Computed values

Calculations on a surface F atom (bonded to Si; level with the adsorbate-free surface's top heavy atom) beside reacted GaMe3 (split into C2H6Ga (on Si) and CH3 (on Si)) on fluorine-passivated Si(100)-2×1 surface with a single F on every dimer atom (surface concentration Γ = 0.85 nm⁻²) with HSE06 ΔSCF on r²SCAN+rVV10 geometries (remark: its lab check passed, but had no case like this; other products may be lower) yield a BE(F 1s) relative to E_vac of the surface prior to adsorption (single-line experimental calibration) of 692.88 eV.

With r²SCAN, we obtain for an O atom (bonded to 1 In, 1 Ga and 1 Zn; 3.34 Å from the defect) at interstitial H (charge -1; as H on metal; nearest metals Zn at 1.8 Å, In at 2.0 Å, In at 2.4 Å, Ga at 2.7 Å and Ga at 2.7 Å) in amorphous InGaZnO4 (cooled at 3 K/ps) (remark: not checked against measurements; a learned potential made the glass; usually not the lowest form at this charge; without the cell's charged background, about 0.2 eV higher per unit of positive charge; with the core hole its sign may differ) an initial-state O 1s core-level binding energy shift relative to the O average in the defect-free film of -0.34 eV and a defect-induced initial-state shift in the O 1s binding energy of the same atom of -0.07 eV.

Calculations on P21/c HfO2 (on a (111) polar-phase template at 0% epitaxial strain, each phase in its own minimum-energy orientation) with r²SCAN+rVV10 (remark: not checked against measurements; the monoclinic phase is strongly distorted) yield a shortest cell edge in the pseudocubic setting of 5.048 Å, an intermediate edge length of the pseudocubic cell of 5.161 Å and a length of the longest pseudocubic cell edge of 5.388 Å.

With r²SCAN+rVV10, we obtain for the band of the rock of CH3 bonded to Si (the lower in wavenumber of 2 such; 2 modes per cell) on amorphous SiO2 with 4.1 Si-CH3 per nm² (1.5 nm² per periodic cell) (remark: not checked against measurements; one small patch, and a learned potential made the glass) an IR intensity per cell with the field normal to the surface of 1.4 km/mol.

Calculations on the gas-phase electron-impact dissociative ionization PH + e⁻ → H⁺ + P + 2e⁻ with ωB97M-V//ωB97X-D3(BJ) (remark: not checked against measurements) yield a thermochemical onset at 0 K of 16.56 eV.

With RPBE//rev-vdW-DF2, we obtain for *SiH3 → *SiH2 + *H over Mo(110) (remark: not checked against measurements) a ΔE_rxn (species adsorbed separately) of -0.38 eV.

With PBEsol, we obtain for antipolar orthorhombic (Pbca) Hf0.5Zr0.5O2 with Ni on 6.25% of the cation sites and compensating vacancies on 3.12% of the O sites (stress-free, one quasi-random Hf15Zr15Ni2O62 cell) (remark: not checked against measurements) a ΔE relative to the polar Pca2_1 phase of -5.7 meV per formula unit.

With HSE06 on r²SCAN geometries, we obtain for gallium-doped silicon (Fd-3m) with a substitutional dopant concentration of 7.7×10²⁰ cm⁻³ (1.56 at.%) (neutral dopants in a periodic supercell, undoped r2SCAN lattice parameters, without SOC) (remark: this method missed its lab check) a calculated change in the gap between the host-like VBM and CBM on doping of -0.098 eV.

Calculations on baddeleyite-type (P21/c) Hf0.5Zr0.5O2 with 3.12% of O sites left empty and no charge compensation of the vacancies (+2% biaxial strain relative to the polar phase's (111) plane, lowest-energy orientation for this phase, one Hf16Zr16O62 SQS cell) with LDA (remark: not checked against measurements) yield a one third of the trace of the static dielectric tensor at fixed strain of 20.0, a zero-frequency out-of-plane permittivity, strain-clamped, with long axis roughly 55° and twofold axis roughly 55° from the film normal and the normal in the obtuse monoclinic angle of 20.6, a one third of the trace of the optical dielectric tensor of 5.85, a lowest eigenvalue of the clamped static dielectric tensor of 17.4, a second-largest principal static permittivity at constant strain of 20.8 and a largest principal static relative permittivity ε^S of 21.9.

Calculations on the Si(As)-V(As) complex in gallium monoarsenide (GaAs) (charge +2, atom: Si with 4 Ga at 2.33 to 2.42 Å, part of the defect) with PBEsol ΔSCF on r²SCAN geometries (remark: such values missed their lab check; one k-point can split like atoms by about 0.3 eV; the frozen core may make Si's shifts 10 to 20% too large; less sure, as charge may have moved towards the hole) yield a ΔEB(Si 2p) relative to Si_Ga (q = +1) of -1.91 eV.

With ωB97M-V with measured sublimation enthalpies, we obtain for the reaction Ru(CH3)Cp(CO)2(g) + (CH3)3CNH2(g) → Ru(s) + 9/2 C2H4(g) + HCN(g) + 2 CO(g) (remark: this method missed its lab check) a ΔH_rxn(298 K) of 4.59 eV.

Calculations on the gas-phase reaction In(tBu)Cl2 → InHCl2 + Me2C=CH2 with transition-state theory on ωB97M(2)//PBE0-D3(BJ) (remark: not checked against measurements) yield a common logarithm of the unimolecular rate coefficient in the high-pressure limit (s⁻¹), 200 °C of -11.0, a common logarithm of the unimolecular rate coefficient in the high-pressure limit (s⁻¹), 300 °C of -6.9 and a common logarithm of the unimolecular rate coefficient in the high-pressure limit (s⁻¹), 400 °C of -3.9.